DFT results

At the LAK level, intermetallic PdCuSnBi (#156) (at the lattice parameters of AuCuSnBi) (remark: doubtful) shows a mean Fermi velocity of 9.296 10⁵ m/s.